{"compound": "P on O's site in free-standing monolayer BiOCl", "method": "r2SCAN+rVV10", "remark": "not checked against measurements", "formation energy when neutral (from black P and O2 gas) [eV]": 6.22}